Calculated properties

[r2SCAN+rVV10] dicobalt hexacarbonyl tert-butylacetylene adsorbed on fluorinated bixbyite In2O3(111), with 3.4 bridging F per nm², coverage 0.56 per nm², intact: min. d(O–In), adsorbate O to surface In = 2.52 Å, largest Δr(Co–C) upon adsorption = -0.027 Å, largest Δr(C–O) upon adsorption = 0.015 Å